First-principles data

We ran PBEsol on r2SCAN geometries on Taᵢ migration in Mo₂N (space group I4₁/amd, tetragonal) (remark: not checked against measurements; the host's order may not be its lowest; the perfect host can distort, which makes this less sure; the whole cell distorts, so it may depend on the cell's size; a lower, rearranged form of the interstitial may be missing; a lower path may be missing) and found that its migration barrier (along [100]) is 1.04 eV, its upper bound on the migration barrier (in all three dimensions) is 1.60 eV, its solution energy at the highest saddle (against bulk Ta) is 7.14 eV and its migration barrier as a true interstitial, never resting on a host atom's site is 1.34 eV. We ran LAK on r2SCAN geometries on a Ga atom (with a share of the trapped electrons; neighbours O at 1.87, 1.93, 1.97 and 2.28 Å; nearest metal Ga at 2.51 Å; 1.59 Å from the defect) at an O vacancy (charge 0; the missing O was bonded to 1 In and 2 Ga; nearest metals Ga at 1.6 Å, Ga at 1.8 Å, In at 2.3 Å, Zn at 2.9 Å and Zn at 3.0 Å) in amorphous form of InGaZnO₄ (remark: such values missed their lab check; a learned potential made the glass) and found that its quadrupole coupling C_Q of ⁷¹Ga is -25.4 MHz and its field-gradient asymmetry η is 0.57. When S on Si's site next to interstitial Cl in diamond cubic Si (space group Fd-3m) (charge 0, spin 1/2, about Cs symmetry, nucleus: S with 2 Si at 2.18 Å, part of the defect, 3.28 Å from the atom with the most spin) is calculated with PBEsol on HSE06 geometries (remark: the isotropic part lacks core polarization), the isotropic ³³S hyperfine coupling a is 21.6 MHz and the axial ³³S hyperfine coupling b (A∥ = a + 2b) is 1.15 MHz. When a bilayer of α-In2Se3-type Ga2Se3 (fourfold side down) in AbBcA CbBaC stacking (bottom-up stacking notation, uppercase anions) is calculated with optB86b-vdW (remark: not checked against measurements; rough, as the gap is nearly or fully closed), the electrostatic potential step (vacuum above minus below) is -2036.1 mV, the interlayer shear mode of rigid layers is 12.7 cm-1 and the interlayer breathing mode of rigid layers is 22.6 cm-1.